Calculations on an O dopant on a F site (site 2 of 6) in a sheet of ZnBi$_2$F$_{12}$ (O doping level: 8.33%) with PBEsol yield a total magnetization of the cell of 1 Bohr magnetons. With r²SCAN+rVV10, we obtain for a Bi dopant on a Ti site in TiMnTe$_4$ (space group P-3m1, #164) (1 in every 4 substituted) an average DOS within approximately ±0.4 eV of the Fermi level of 0.375 states/eV per atom, a spin polarization near E$_F$ of 30.47 %, a total magnetization of the cell of 11.64 Bohr magnetons and a largest on-site spin moment of 3.728 Bohr magnetons. Calculations on a neutral Ta-site vacancy in TaV$_2$Ru (space group F-43m, #216) (32-atom supercell) with rev-vdW-DF2 yield an average DOS within approximately ±0.4 eV of the Fermi level of 0.931 states/eV per atom. With PBEsol, we obtain for the (001) surface plane of scheelite lutetium phosphate (5.5 Å thick film) an EA of 2.52 eV. Calculations on Cl substituting for O (next to 2 Al, 1 Fe and 1 Mg) in MgFeAlO4 (space group Imma) (1 in 16) with PBEsol+SOC (remark: doubtful) yield a total magnetization of the cell of 0.032 Bohr magnetons, a largest on-site spin moment of 3.891 Bohr magnetons and a largest magnitude of the atomic orbital moment μ$_L$ of 0.038 Bohr magnetons. With HSE06, we obtain for the (101) surface plane of WMo$_9$ (space group P4/mmm, #123) (9.2 Å thick film) (remark: doubtful) an average DOS within approximately ±0.2 eV of the Fermi level of 0.634 states/eV per atom. Calculations on the (010) surface of Ti2TaRu3 (space group Cmmm) (13.0 Å film) with r2SCAN yield a surface energy of 2.49 J m-2. With r²SCAN+rVV10+SOC, we obtain for a neutral Te-site vacancy (site 1 of 3) in MgSn$_4$Te$_5$ (space group C2/m, #12) (pure-element reservoirs, 30-atom supercell) (remark: doubtful: it includes the strain energy of another functional's geometry) a defect formation energy of 2.32 eV. Calculations on the (101) surface plane of Ti$_2$Co$_2$In (space group P4/mbm, #127) (10.7 Å thick film) with HSE06 (remark: doubtful: it includes the strain energy of another functional's geometry) yield a surface energy of 2.05 J m-2. Calculations on a neutral native Ga interstitial in InGa$_4$PSb$_4$ (space group R3m, #160) (30-atom supercell) with HISS yield an average DOS within approximately ±0.4 eV of the Fermi level of 0.169 states/eV per atom. With PBEsol, we obtain for CsRbC$_2$O$_2$ (space group Cmcm, #63) a mean atomic volume of 19.6 A^3/atom. Calculations on a neutral Ta vacancy (site 1 of 2) in Ta2NbWC2 (space group P3m1) (24-atom cell, from the pure elements) with rMS-RPBEl (remark: doubtful: it includes the strain energy of another functional's geometry) yield a defect formation energy of 5.14 eV. With r2SCAN, we obtain for neutral antisite Sn on the Pd sublattice (next to 10 Pd and 2 Sn) in Pd$_5$Sn (space group R32, #155) (24-atom supercell) a mean outward relaxation of the nearest neighbours around the defect of 0.015 Å and a maximum host-atom displacement of 0.207 Å. Calculations on BaYCo4P4 (space group P4/mmm) with PET-OMat-S (machine-learned potential) yield a mean atomic volume of 16.0 A^3/atom. With PBEsol, we obtain for IrCo$_2$Ga (space group F-43m, #216) an average DOS within approximately ±0.2 eV of the Fermi level of 1.162 states/eV per atom, an average v$_F$ of 1.947 10⁵ m/s, a spin polarization near E$_F$ of -71.42 %, a Hill shear modulus of 48.08 GPa, an isotropic Young's modulus in the Voigt–Reuss–Hill (VRH) scheme of 135.0 GPa and an elastic modulus C$_{11}$ of 248.0 GPa. With optB88-vdW, we obtain for a Sn dopant on an In site in PdZnIn$_4$ (space group P4/mmm, #123) (1 in every 16 substituted) (remark: doubtful: it includes the strain energy of another functional's geometry) a ΔE$_{sub}$ of 0.04 eV. Calculations on the (110) surface plane of Mg$_5$Ni (space group P4/mmm, #123) (6.6 Å thick film) with MVS (remark: doubtful) yield an average DOS within approximately ±0.2 eV of the Fermi level of 0.489 states/eV per atom. With r²SCAN+D3(BJ), we obtain for a neutral Sn-site vacancy (site 2 of 6) in CdSn$_6$ZnO$_8$ (space group Pm, #6) (pure-element reservoirs, 32-atom supercell) a defect formation energy of 1.62 eV. Calculations on Si substituting for As (site 1 of 3) in Ga7As6Sb (space group Cm) (1 in 12) with r2SCAN yield a lattice parameter a of 7.025 Å, a unit cell dimension b of 28.41 Å, a lattice parameter c of 4.043 Å, an avg. dopant–NN distance (4 neighbors) of 2.398 Å and a relative change in volume per atom of -0.283 %. Calculations on the (100) surface plane of Y$_2$SiS (space group I4$_1$/amd, #141) (11.2 Å thick film) with HSE06 yield a workfunction of 3.78 eV. With r²SCAN+D4, we obtain for LaCu$_2$F$_6$ (space group C2/m, #12) a magnetic moment of 0.11 Bohr magnetons per atom. Calculations on the (100) surface of Au2InSn (space group Pmmn) (8.5 Å film) with r2SCAN yield a workfunction of 4.43 eV. Calculations on Al2InAs3 (space group Cmc21) with PBEsol yield a mean atomic volume of 24.4 A^3/atom. With PBEsol, we obtain for the (001) surface plane of ScMnGe (space group P4/nmm, #129) (20.2 Å thick film) an average DOS within approximately ±0.2 eV of the Fermi level of 0.585 states/eV per atom, a spin polarization near E$_F$ of -27.95 % and a largest on-site spin moment of 2.141 Bohr magnetons. With LDA, we obtain for Ru2Ni3Al5 (space group Cmmm) (remark: doubtful: it includes the strain energy of another functional's geometry) a ΔH$_f$ of -0.68 eV atom⁻¹. Experimentally, bulk GeO2 (rutile, P42/mnm) has a band gap of 4.68 eV. Calculations on the (001) surface plane of germanium dioxide (space group C2/m, #12) (10.5 Å thick film) with HISS yield a calculated energy band gap of 5.71 eV. With HSE06, we obtain for the (110) surface plane of Fe$_4$Pt$_3$Ni (space group P4/mmm, #123) (3.8 Å thick film) (remark: doubtful: it includes the strain energy of another functional's geometry) a surface energy of 2.03 J m-2. Calculations on the (001) surface plane of Zr$_8$Cu (space group I4/mmm, #139) (6.3 Å thick film) with vdW-DF3-opt2 yield a workfunction of 3.85 eV. With rMS-RPBEl, we obtain for a neutral O-site vacancy in OsTlO$_3$ (space group R-3, #148) (40-atom supercell) a total magnetization of the cell of 3.996 Bohr magnetons and a largest on-site spin moment of 1.247 Bohr magnetons. Calculations on a Ga dopant on a N site in pyrite-type SiN$_2$ (1 in every 32 substituted) with r2SCAN yield a lattice parameter a of 4.503 Å, an avg. dopant–NN distance of 1.788 Å and a relative change in volume per atom of 4.322 %. With r2SCAN, we obtain for Au substituting for Ti (15-fold site) in Ti5Ge3 (space group P63/mcm) (1 in 20) a lattice parameter a of 7.547 Å, a lattice parameter c of 5.222 Å, an avg. dopant–NN distance (15 neighbors) of 3.090 Å and a relative change in volume per atom of 0.240 %. Calculations on the (100) surface plane of AuCu$_3$ (space group I4/mmm, #139) (5.6 Å thick film) with EAM (force field) yield a surface energy of 1.43 J m-2.